Calculated properties

K4AgAuSbP (Cm) was studied in PBEsol, where its P-site bond length averaged over the 2 nearest neighbours equals 2.401 Å.